We ran LDA on 1T-Li2NiO2 and found that its net magnetic moment μ is 0.40 μB/atom.
We ran GGA-PBEsol on VFe5 (P2/m) (remark: doubtful) and found that its net magnetic moment μ is 1.52 μB/atom.
When ErSc3In2N6 (P3m1, no. 156) is calculated with SOGGA (remark: doubtful: the cell isn't fully relaxed), the net magnetic moment μ is 0.25 μB/atom.
When MnNi5 (Cmmm, no. 65) is calculated with vdW-DF-C09, the net magnetic moment μ is 1.01 μB/atom.
When MoCr2Al (Fm-3m, no. 225) is calculated with AM05, the net magnetic moment μ is 0.72 μB/atom.
We ran HSE on Rb2MoCl4Br2 (I4/mmm, no. 139) (with the lattice vectors of Cs2MoCl4Br2) and found that its net magnetic moment μ is 0.22 μB/atom.
When Ni3AuSn2 (P6/mmm, no. 191) (with the lattice vectors of Ni3InSn2) is calculated with LDA, the net magnetic moment μ is 0.00 μB/atom.
We ran r²SCAN on K2ScRuO6 (Amm2) (on the lattice of K2TiRuO6) and found that its net magnetic moment μ is 0.09 μB/atom.
We ran HISS on wurtzite MnO (remark: not the ground state) and found that its net magnetic moment μ is 2.50 μB/atom.
When NiC2N2SeS (Cm, no. 8) is calculated with vdW-DF2, the net magnetic moment μ is 0.29 μB/atom.
When CrCo5 (P-62m, no. 189) is calculated with r²SCAN (remark: doubtful), the net magnetic moment μ is 0.80 μB/atom.
We ran HSE on BaCu3O4 (Cmmm, no. 65) ((010) biaxial strain, ε∥ = +3%, ε⊥ = 0) (remark: doubtful) and found that its net magnetic moment μ is 0.12 μB/atom.
We ran mBJ on ZnCrF6 (R-3) (+2.4% uniaxial strain along [0001]) and found that its net magnetic moment μ is 0.25 μB/atom.
When Ni6SiGa (P4/mmm, no. 123) is calculated with r²SCAN, the net magnetic moment μ is 0.16 μB/atom.
We ran HSE on Mn2Ge2STe3 (R3m, no. 160) (remark: not the ground state) and found that its net magnetic moment μ is 1.25 μB/atom.
When MnZn3Te4 (P-42m, no. 111) is calculated with WC, the net magnetic moment μ is 0.00 μB/atom.
When Mn2Ge (P63/mmc, no. 194) is calculated with WC, the net magnetic moment μ is 1.76 μB/atom.
When TaMoS3Te (P3m1, no. 156) (-1% equibiaxial strain in (0001)) is calculated with r2SCAN+D3(BJ) (remark: doubtful: two programs disagree under rVV10), the net magnetic moment μ is 0.14 μB/atom.
When L21 MnRh2Sb is calculated with r²SCAN, the net magnetic moment μ is 1.38 μB/atom.
When Fe2Bi2O7 (C2/m) is calculated with HSE, the net magnetic moment μ is 0.84 μB/atom.
When tau-MnAl (P4/mmm, no. 123) (uniaxial strain ε = -0.5% along [100]) is calculated with HSE, the net magnetic moment μ is 1.83 μB/atom.
When PdNi (R-3m, no. 166) is calculated with GGA-PBEsol, the net magnetic moment μ is 0.55 μB/atom.
When VIn3O4Cl4 (Fmm2) is calculated with BEEF-vdW, the net magnetic moment μ is 0.17 μB/atom.
When MgMnPt2 (Pmmm, no. 47) (at a pressure of 4.5 GPa) is calculated with PBEsol+SOC, the net magnetic moment μ is 0.00 μB/atom.